## 2H-WS2 [P63/mmc], vacancy of S, net spin 0 μB at charge 0 and 1 μB at charge -1
DFT-r2SCAN results
remark: such values missed their lab check
emission FWHM at 0 K for hole capture in charge state -1: 0.09 eV